First-principles data

Calculations on IrPtGe₄ in I4₁/amd, #141 with r²SCAN yield a states at the Fermi level of 0.20 per eV per atom.

Calculations on AuNb₂S₆ in C2/m, #12 with r2SCAN+rVV10 yield a states at the Fermi level of 0.22 per eV per atom.

Calculations on Hf5Ge3B in P63/mcm with r²SCAN yield a states at the Fermi level of 0.53 per eV per atom.

Calculations on Ca₂Pd₃GaSi₄ in P4̄m2, #115 with r²SCAN yield a states at the Fermi level of 0.35 per eV per atom.

With r2SCAN+U, we obtain for Fr₂Cu₃CoF₁₂ in C2/m, #12 a states at the Fermi level of 0.063 per eV per atom.

With r²SCAN, we obtain for SrRhPdSb₂ in P4/nmm, #129 a states at the Fermi level of 0.48 per eV per atom.

Calculations on Sc₄FeCu₃ in P4/mmm, #123 with r²SCAN yield a states at the Fermi level of 0.88 per eV per atom.

With r²SCAN, we obtain for SrAg₆Ga₂ in P4/mmm, #123 a states at the Fermi level of 0.39 per eV per atom.

With r²SCAN, we obtain for Y₁₂Ni₆In in Im3̄, #204 a states at the Fermi level of 0.89 per eV per atom.

Calculations on Mg6RhAg3 in P21/m with r²SCAN yield a states at the Fermi level of 0.32 per eV per atom.

Calculations on Mg₂Ni₅AlB₂ in P4/mbm, #127 with r²SCAN yield a states at the Fermi level of 0.52 per eV per atom.

With r²SCAN, we obtain for MgZrTi₂C in P4/mmm, #123 a states at the Fermi level of 0.34 per eV per atom.

With r²SCAN, we obtain for CaRhIrAs₂ in I4̄m2, #119 a states at the Fermi level of 0.38 per eV per atom.

Calculations on Y₂Rh₂Zn in C2/c, #15 with r²SCAN yield a states at the Fermi level of 0.51 per eV per atom.

Calculations on TaNb₁₄Au in P4/mmm, #123 with r²SCAN yield a states at the Fermi level of 0.90 per eV per atom.

Calculations on BiCuS in Pnma, #62 with r²SCAN yield a states at the Fermi level of 0.031 per eV per atom.

With r²SCAN, we obtain for FeInUS₃ in Cmcm, #63 a states at the Fermi level of 0.43 per eV per atom.

Calculations on Y₂Ni₂Si₂C in C2/m, #12 with r²SCAN yield a states at the Fermi level of 0.60 per eV per atom.

Calculations on CrNpOS2 in C2/m with r²SCAN yield a states at the Fermi level of 0.030 per eV per atom.

With r²SCAN, we obtain for La2Pd4Zn3Al in P-4m2 a states at the Fermi level of 0.52 per eV per atom.

With r²SCAN, we obtain for Mg₄IrAg in C2/m, #12 a states at the Fermi level of 0.29 per eV per atom.

Calculations on HfPdSi in Pnma, #62 with r²SCAN yield a states at the Fermi level of 0.058 per eV per atom.

With r²SCAN, we obtain for Mg₆In₂Al in P6̄2m, #189 a states at the Fermi level of 0.31 per eV per atom.

Calculations on Zr₂RhIn in P4/mmm, #123 with r²SCAN yield a states at the Fermi level of 0.73 per eV per atom.